Simulation summary

Calculations on KCr$_{2}$H$_{6}$ [I4$_{1}$/amd] with r2SCAN yield a ΔE$_{f}$ of -0.15 eV/atom.
With PBE, we obtain for CrAsTe [Pmn2$_{1}$] a ΔE$_{f}$ of -0.12 eV/atom.